DFT results

an O vacancy with added H near the interface of amorphous SiO2 on amorphous InGaZnO4 (model 2) (6.6 Å into the amorphous InGaZnO4 from interface 1) was studied in HISS (remark: one site in one model; a nearby site is lower; a lower state of another sort isn't counted; a lower structure may be missing; the passivant doesn't stay bonded at the defect; includes a wider rearrangement of the stack; its depth differs with its charge; not checked against measurements), where its binding energy of H relative to a free H atom (positive if bound), Fermi level at the VBM of amorphous InGaZnO4 equals 7.85 eV and its energy gain on capture of a free H atom (positive if bound), Fermi level at the centre of the a-InGaZnO4 gap equals 6.07 eV.